{"formula": "Ca1 Ga2 Si2", "sg": "P6_3/mmc", "xc": "GGA-PBEsol", "ρ [g cm⁻³]": 3.848, "mean nearest-neighbor separation [Å]": 2.599, "unit cell dimension a [Å]": 4.258, "c [Å]": 12.95, "average distance from the Ga site to its 4 nearest neighbors [Å]": 2.501}
{"formula": "La1 N2 W1", "sg": "P4/mmm", "xc": "r²SCAN", "ρ [g cm⁻³]": 10.11, "mean nearest-neighbor separation [Å]": 2.185, "unit cell dimension a [Å]": 4.039, "c [Å]": 3.531, "average distance from the W site to its 4 nearest neighbors [Å]": 2.019}
{"formula": "Hf2 P1 S2", "sg": "R-3m", "xc": "r2SCAN+D3(BJ)", "ρ [g cm⁻³]": 7.388, "mean nearest-neighbor separation [Å]": 2.550, "unit cell dimension a [Å]": 3.634, "c [Å]": 26.66, "average distance from the S site to its 3 nearest neighbors [Å]": 2.537}
{"formula": "Ba1 La2 Zn2", "sg": "Cmmm", "xc": "r²SCAN", "ρ [g cm⁻³]": 5.409, "mean nearest-neighbor separation [Å]": 3.146, "unit cell dimension a [Å]": 4.578, "b-axis length [Å]": 18.56, "c [Å]": 3.945, "average distance from the La site to its 6 nearest neighbors [Å]": 3.174}
{"formula": "F6 Hg1 Na1 Rb1", "sg": "P312", "xc": "r²SCAN", "ρ [g cm⁻³]": 4.033, "mean nearest-neighbor separation [Å]": 2.184, "unit cell dimension a [Å]": 5.832, "average distance from the Rb site to its 6 nearest neighbors [Å]": 2.803}
{"formula": "rock-salt GeSe", "observed": "a = 5.73 Å (high-temperature cubic B1); GeSe (orthorhombic, Pnma): density = 5.56 g/cm³", "xc": "GGA-PBEsol", "ρ [g cm⁻³]": 5.845, "mean nearest-neighbor separation [Å]": 2.782, "unit cell dimension a [Å]": 5.564, "average distance from the Se site to its 3 nearest neighbors [Å]": 2.782}
{"formula": "Cu1 Hf2 Nb1 Ru2", "sg": "P4mm", "xc": "GGA-PBEsol", "ρ [g cm⁻³]": 12.36, "mean nearest-neighbor separation [Å]": 2.738, "unit cell dimension a [Å]": 3.182, "c [Å]": 9.496, "mean first-shell distance at the Hf site [Å]": 2.883}
{"formula": "O1 S5 W2", "sg": "C2/m", "xc": "r²SCAN", "ρ [g cm⁻³]": 4.176, "mean nearest-neighbor separation [Å]": 2.108, "unit cell dimension a [Å]": 8.034, "b-axis length [Å]": 9.050, "c [Å]": 5.952, "angle between the a and c axes of the conventional cell [deg]": 91.63}
{"formula": "SrCd3Ga", "sg": "I4mm", "xc": "r²SCAN", "ρ [g cm⁻³]": 6.557, "mean nearest-neighbor separation [Å]": 2.865, "unit cell dimension a [Å]": 4.609, "c [Å]": 11.79, "mean first-shell distance at the Cd site [Å]": 2.828}
{"formula": "Bi2 S6 Sb1 Sc1", "sg": "P1", "xc": "r²SCAN", "ρ [g cm⁻³]": 4.874, "mean nearest-neighbor separation [Å]": 2.552, "unit cell dimension a [Å]": 8.099, "b-axis length [Å]": 8.126, "c [Å]": 8.152, "average distance d_avg from Bi to the 6 nearest atoms [Å]": 2.867}
{"formula": "PbZnSe2", "sg": "P63mc", "xc": "r²SCAN", "ρ [g cm⁻³]": 5.980, "mean nearest-neighbor separation [Å]": 2.578, "unit cell dimension a [Å]": 4.074, "c [Å]": 16.64, "average distance from the Pb site to its 4 nearest neighbors [Å]": 2.992}
{"formula": "As1 F1 Se5", "sg": "P1", "xc": "rVV10", "ρ [g cm⁻³]": 4.484, "mean nearest-neighbor separation [Å]": 2.260, "unit cell dimension a [Å]": 4.100, "b-axis length [Å]": 5.073, "c [Å]": 9.108, "avg. NN distance (Se) [Å]": 2.413}